First-principles data

| crystal | space group | system | measured | functional | result |
|---|---|---|---|---|---|
| Co6MoTi | P-6m2, no. 187 | - | - | r2SCAN | length of lattice vector a 5.036 angstrom; c-axis lattice parameter 4.056 angstrom |
| Al3PAsSb | Cm, no. 8 | - | - | PBEsol | length of lattice vector a 13.50 angstrom; lattice parameter b 4.074 angstrom; c-axis lattice parameter 5.758 angstrom |
| high-temperature clinoenstatite (MgSiO3) | C2/c | - | MgSiO3 (enstatite, Pbca): density 3190 kg/m³ | PBEsol | length of lattice vector a 10.09 angstrom; lattice parameter b 8.729 angstrom; c-axis lattice parameter 5.321 angstrom; density 3.080 g/cm3; mean nearest-neighbour distance 1.703 angstrom; conventional unit cell angle β 112.5 deg |
| Cu4KS3 | P4/mmm, no. 123 | P_{S} (8-fold site), 1-in-12 replacement | - | PBEsol | length of lattice vector a 3.836 angstrom; c-axis lattice parameter 9.048 angstrom; average bond length at the dopant site (8 nearest neighbors) 2.317 angstrom; relative change in mean atomic volume 0.472 % |
| Al3NiPt | P3m1, no. 156 | - | - | PBE | length of lattice vector a 4.151 angstrom; c-axis lattice parameter 5.075 angstrom; density 7.340 g/cm3; mean nearest-neighbour distance 2.486 angstrom; minimum interatomic distance 2.458 angstrom |
| ordered CuIn0.5Al0.5O2 | R-3m, no. 166 | - | - | r2SCAN | length of lattice vector a 3.067 angstrom; c-axis lattice parameter 34.73 angstrom |
| AlIn5Pt3 | P3m1, no. 156 | - | - | PBEsol | length of lattice vector a 4.415 angstrom; c-axis lattice parameter 11.13 angstrom |
| NiCoB | Fmmm, no. 69 | - | - | r2SCAN | length of lattice vector a 4.189 angstrom; lattice parameter b 6.938 angstrom; c-axis lattice parameter 7.093 angstrom; density 8.278 g/cm3; mean nearest-neighbour distance 2.113 angstrom; mean nearest-neighbour (NN) distance of cobalt for a coordination number of 15 2.452 angstrom |